First-principles data

Within rev-vdW-DF2//r2SCAN+rVV10, the reaction La-O-H* + Sn(NMe2)4 → La-O-Sn(NMe2)3* + HNMe2 (next cycle's ligand exchange; following O-H* + LaCp3 → O-La(C5H5)2* + CpH and then O-La(C5H5)2* + H2O → O-La(C5H5)(OH)* + CpH and then O-La(C5H5)(OH)* + H2O → O-La(OH)2* + CpH; the grafted La is bonded to two O and two OH of the surface) on α-cristobalite SiO2(101) with a single-silanol density of 4.9 nm⁻² (simulation box cross-sectional area: 1.63 nm2) (remark: r2SCAN+rVV10 missed its lab check on barriers; the reference surface relaxed to a lower form; the starting fragment isn't quite the equation's) is found to have an activation energy from the adsorbed state of 0.13 eV, a ΔE‡ relative to separated reactants of -1.62 eV, a backward activation energy from the adsorbed product complex of 0.38 eV and an overall activation energy (maximum energy increase from any state to any later state, including desorption) of 0.78 eV.
Within r2SCAN+rVV10, the etch step (*Si)3SiBr + NH3(g) → (*Si)3Si(NH2) + HBr(g) (NH3 replacing Br) on Br-covered Si(111) with one adatom bound to each topmost Si (simulation box with 1.15 nm² in-plane area) (remark: not checked against measurements) is found to have a pre-reaction adsorption energy (negative = favorable) of -0.15 eV, an energy of the separated products relative to the separated reactants of 0.38 eV, a ΔE_rxn from isolated reactants to adsorbed products (before desorption) of 0.07 eV and a desorption energy E_des of the volatile product of 0.31 eV.
the gas-phase dissociation SbMe2(NEt2) → SbMe(NEt2) + CH3 was studied in B2GP-PLYP-D3(BJ)//ωB97X-D3(BJ) (remark: not checked against measurements), where its energy required to break the bond at T = 0 K equals 2.35 eV.
Within rev-vdW-DF2, H2O adsorbed on a (211) iridium surface already carrying 1.6 acetylacetonate groups per square nanometer (1.82 nm² cell, acac: acetylacetonate) (remark: this method missed its lab check on clean surfaces; the layer rearranges into a lower form than its reference; the search may have missed a lower arrangement of the layer; the clean surface's cell may differ in width) is found to have a change in adsorption energy relative to the clean surface (positive = weaker binding) of -0.10 eV.
A freestanding (110) thin film (t = 1.17 nm) of niobium (Nb) (Im-3m) (5-atomic-layer slab, ordered O adsorption on the top side at a coverage of 6.4 × 10¹⁴ atoms/cm², conduction along [1-1-1] at 300 K) was studied in RPBE on rescaled r2SCAN geometries (remark: not checked against measurements), where its ballistic Landauer conductance per width equals 15.9 G₀/nm, its ballistic conductance per unit area equals 1.04 ×10¹⁵ S/m², its ballistic conductance per area normalized to the bulk value equals 0.568, its conductivity ratio σ/σ_bulk assuming equal, constant relaxation times equals 0.339 and its ballistic conductance ratio G/G_clean (same crystallographic direction) equals 0.773.
gaseous B(OiPr) (name: isopropoxoboron) was studied in binary-encounter-Bethe (BEB) theory on G0W0 levels//ωB97X-D3(BJ) (remark: this method missed its lab check), where its peak electron-impact TICS equals 11.6 Å².
a single Cr adatom on Re(0001) was studied in r2SCAN+rVV10 (remark: functionals disagree on its spin), where its nearest-neighbour distance to Re at the saddle point for the most facile hop equals 2.58 angstrom, its hTS of the easiest hop (zero at the clean surface's outermost atom) equals 2.16 angstrom, its q_Bader at the saddle point of the easiest hop equals 0.52 e and its adatom spin moment magnitude (Hirshfeld) at the lowest-barrier hopping saddle point equals 4.24 Bohr magnetons.
Within RPBE//rev-vdW-DF2, chd adsorbed on Al/Ru-terminated RuAl(110) (chd: 1,3-cyclohexadiene) (remark: the same calculation in rev-vdW-DF2 missed its lab check on binding energies) is found to have a harmonic free energy of adsorption at 10 Pa and 200 °C of 0.62 eV, a harmonic free energy of adsorption at 10 Pa and 300 °C of 0.90 eV and a harmonic free energy of adsorption at 10 Pa and 400 °C of 1.17 eV.
Within PBEsol on HSE06 geometries, C on O's site next to N on O's site in HfO2 (Pca21) (charge 0, spin 1/2, on the O site with 4 Hf at a mean 2.18 Å and the O site with 4 Hf at a mean 2.18 Å, about C1 symmetry, nucleus: N with 1 C at 1.45 Å and 4 Hf at 2.13 to 2.53 Å, part of the defect, 1.45 Å from the atom with the most spin) (remark: the electron may be partly the host's own) is found to have an isotropic ¹⁴N hfcc of 1.23 MHz, a dipolar hyperfine coupling T of ¹⁴N (A∥ = A_iso + 2T) of 7.36 MHz and a Voronoi spin population of the atom of 0.159 electrons.
Within PBEsol, cobalt (Co) (P6_3/mmc) (relaxed [0001] tensile loading at a fixed hydrostatic pressure of 4 GPa, with the pressurized crystal as the stress and strain reference) is found to have a lateral strain ε_lat normal to the plane containing the load axis and [2-1-10] at 1% longitudinal tensile strain of -0.2 %, a lateral strain ε_lat normal to the plane containing the load axis and [2-1-10] at 2.5% longitudinal tensile strain of -0.5 %, a lateral strain ε_lat normal to the plane containing the load axis and [2-1-10] at 5% longitudinal tensile strain of -1.0 %, a lateral strain ε_lat normal to the plane containing the load axis and [2-1-10] at 7.5% longitudinal tensile strain of -1.4 % and a lateral strain ε_lat normal to the plane containing the load axis and [2-1-10] at 10% longitudinal tensile strain of -1.7 %.
A Zn_{Sb} center in BiSbTe3 (P2/m) (ordered alloy) was studied in r2SCAN+rVV10 with HSE06 band edges + a hydrogenic model with r2SCAN's band mass (remark: an unsure finite-size correction; spin-orbit coupling matters here, and is left out; this method missed its lab check), where its acceptor ionization energy (−1/0) equals 0.00 eV and its acceptor level (−1/0) below Ec equals 0.60 eV.
Within r2SCAN+rVV10 with HSE06 band edges, Sn on Sb's site in Al2SbAs (P-4m2) (an ordered alloy) (remark: this method missed its lab check) is found to have a q_max (stable charge states) of 1 e and a lowest thermodynamically stable charge state of -1 e.
Within transition-state theory on RPBE with r2SCAN+rVV10's prefactor, a single cobalt adatom on Ru(0001) whose surface layer is a quarter Cu (remark: not checked against measurements; the added element's arrangement is assumed) is found to have a hopping rate per path in the easiest direction at 25 °C of 5.9 s⁻¹, a hopping rate per path in the easiest direction at 100 °C of 1300 s⁻¹, a hopping rate per path in the easiest direction at 250 °C of 640000 s⁻¹ and a hopping rate per path in the easiest direction at 400 °C of 1.9e+07 s⁻¹.
gaseous CCl3O (name: trichloromethoxy radical) was studied in binary-encounter-Bethe (BEB) theory on G0W0 levels//ωB97X-D3(BJ) (remark: not checked against measurements), where its total electron impact ionisation cross-section at 100 eV equals 12.5 Å², its total electron impact ionisation cross-section at 200 eV equals 9.96 Å², its total electron impact ionisation cross-section at 500 eV equals 5.85 Å² and its total electron impact ionisation cross-section at 1000 eV equals 3.54 Å².
Within r2SCAN with a full core hole, an O atom (neighbours Ga at 1.88 Å (which has 4 O), Zn at 2.06 Å (4 O), Zn at 2.12 Å (5 O), In at 2.25 Å (6 O)) in a-In–Ga–Zn–O with cation ratio In:Ga:Zn = 5:1:3 (defect-free, melt-quenched sample 6, broadened by 1 eV, energy scale aligned to the experimental peak of ZnO) (remark: such values missed their lab check; a learned potential made the glass) is found to have an O K-edge absorption onset at a cross section of 0.25 Mb of 532.40 eV, a center of mass of the O K-edge XAS spectrum between 528 and 548 eV of 538.28 eV, an O K-edge XANES peak energy (peak 1 of 2) of 534.2 eV and an E_peak (O K-edge XAS, 2nd of 2 peaks) of 538.1 eV.
Within RPBE, O diffusion along the Σ5 (210)[001] symmetric tilt grain boundary in fcc Cu (remark: the same calculation in r2SCAN missed its lab check) is found to have an activation energy Q for diffusion parallel to [001], incl. any defect formation of 0.29 eV, an activation energy Q for diffusion parallel to [1-20], incl. any defect formation of 0.61 eV, a minimum activation energy over directions, referenced to bulk diffusion of -0.17 eV and a Qgb,min − Q_bulk + E_seg of -1.16 eV.